formula	space group	system	functional	avg. 1NN radial relaxation around the defect (+ outward, − inward) [angstrom]	largest displacement magnitude among host-lattice atoms [angstrom]
SrMg4In8	C2/m	neutral In-on-Mg antisite, 26-atom cell	DFT-r2SCAN	0.044	0.085
RuPt6Pd	P4/mmm	neutral Pt vacancy (next to 2 Pd, 8 Pt and 2 Ru), 32-atom cell	DFT-r2SCAN	-0.065	0.110
InAl3As3Sb	Pm	neutral Sb_As defect (next to 3 Al and 1 In), 32-atom cell	DFT-r2SCAN	0.139	0.143
Cd2Hg4Se3Te3	Cm	neutral V_Hg defect (next to 1 Se and 3 Te), 36-atom cell	DFT-r2SCAN	-0.308	0.336
YTlSeTe	R3m	neutral V_Tl defect, 28-atom cell	DFT-r2SCAN	-0.043	0.118
Pb2SnS2Se	Pm	neutral V_Se defect (next to 4 Pb and 2 Sn), 24-atom cell	DFT-r2SCAN	-0.175	0.613
Mg4CdZn3O8	Pm	neutral V_Mg defect (site 2 of 4), 32-atom cell	DFT-r2SCAN	0.229	0.245
orthorhombic LiInS2	-	neutral Li_In defect, 32-atom cell	DFT-r2SCAN	-0.069	0.299
Co2AgAl2	R3m	neutral Al_Ag defect, 35-atom cell	DFT-r2SCAN	-0.016	0.033
Ni6Zn2C	Fm-3m	neutral V_Ni defect, 36-atom cell	DFT-r2SCAN	0.008	0.061
Sr2Rh4InAs3	P-4m2	neutral V_Rh defect (site 1 of 3), 30-atom cell	DFT-r2SCAN	-0.025	0.148
Cd2HgZn2Te5	Cm	neutral V_Zn defect (site 1 of 2), 30-atom cell	DFT-r2SCAN	-0.090	0.327
Sc4BiSe3	Pmmm	neutral Sc_Bi defect, 32-atom cell	DFT-r2SCAN	-0.133	0.593
BaCoS2O8	C2/m	neutral V_O defect (site 3 of 3), 36-atom cell	DFT-r2SCAN	-0.186	0.204
CdZnIn4O8	R3m	neutral V_Zn defect, 56-atom cell	DFT-r2SCAN	0.358	0.397
In7P4Sb3	P1	neutral In_P defect (site 3 of 4), 28-atom cell	DFT-r2SCAN	0.160	0.243
SrSiO3	Pm-3m	neutral Sr-on-Si antisite, 40-atom cell	DFT-r2SCAN	0.269	0.269
TiHf2NbO8	P1	neutral V_Hf defect (site 2 of 2), 36-atom cell	DFT-PBEsol	0.205	0.489
BaSr2S3	P-3m1	neutral Ba_Sr defect, 24-atom cell	DFT-r2SCAN	0.071	0.072
Nb4GeC2Sb	P-6m2	neutral V_Nb defect (site 1 of 2), 32-atom cell	DFT-r2SCAN	0.017	0.101
Sr2Pd4GeBi3	P-4m2	neutral Pd vacancy (site 2 of 3), 30-atom cell	DFT-r2SCAN	-0.096	0.102
KTaO3	R-3	neutral K vacancy, 40-atom cell	DFT-PBEsol	0.018	0.422
Rh3Ni3Cu2Al8	P4/mmm	neutral Rh_Al defect (14-fold site), 32-atom cell	DFT-r2SCAN	0.038	0.168
Hf6PtSn	Pm-3	neutral Hf_Pt defect, 32-atom cell	DFT-r2SCAN	0.041	0.048
La2Cu3Ge	Fmmm	neutral Ge_Cu defect (site 2 of 2), 36-atom cell	DFT-r2SCAN	0.003	0.047
Rh2CuAl	P4/mmm	neutral Cu_Al defect, 32-atom cell	DFT-r2SCAN	0.021	0.033
Pd4Cu5	Immm	neutral Cu_Pd defect, 27-atom cell	DFT-r2SCAN	-0.031	0.073
PbSnSSe	Cm	neutral S_Pb defect (site 1 of 2), 36-atom cell	DFT-r2SCAN	0.085	1.306
Zr5P2Se4	C2/m	neutral V_Zr defect (site 2 of 3), 33-atom cell	r2SCAN+D3(BJ)	-0.066	0.117
Ta4Nb	I4/m	neutral Ta vacancy, 25-atom cell	DFT-r2SCAN	-0.122	0.136
ZrCuSn	P63mc	neutral Zr vacancy, 36-atom cell	DFT-r2SCAN	-0.021	0.170
LaPd9In2	P4/mmm	neutral La-on-In antisite, 24-atom cell	DFT-r2SCAN	0.063	0.122